First-principles data

YSi₂ [P6/mmm], [0001] axis strained uniaxially by +2% | LDA | DOS within ~0.2 eV of E_F 0.574 states/eV per atom | ⟨v_F⟩ 7.071 10⁵ m/s
HfTaAg [P4/nmm] | r²SCAN+SOC | DOS within ~0.2 eV of E_F 0.807 states/eV per atom
CoCu [P3̄m1], P = 15 GPa | rSCAN | DOS within ~0.2 eV of E_F 0.535 states/eV per atom | spin polarization ratio near the Fermi energy -54.01 % | highest spin moment of any atom 1.891 μ_B
Ca₂CdAuZn₄ [Pm] | r²SCAN | DOS within ~0.2 eV of E_F 0.484 states/eV per atom